1. tetragonal BaMgIn3 (I-4m2), (001) biaxial strain, ε = -0.5%: DFT (r2SCAN) unit-cell parameter a 4.814 angstrom, c-axis lattice parameter 12.64 angstrom, ρ 5.735 g/cc, average distance from each atom to its closest neighbor 3.074 angstrom, shortest center-to-vertex distance in the Ba coordination polyhedron 3.696 angstrom, maximum distance from Ba to its first-shell neighbors 3.973 angstrom
2. hexagonal-diamond Ge (P63/mmc), +2.4% biaxial strain in the (11-20) plane, other dimensions held: AM05 lowest zone-center optical phonon frequency (negative if imaginary) 56.96 1/cm
3. In2GaAlN4 (R3m): hybrid DFT (HSE06) computed lowest direct bandgap 1.600 eV
4. Cs2PdO2 (Cmc21): hybrid DFT (HSE06) electron effective mass 0.85 m0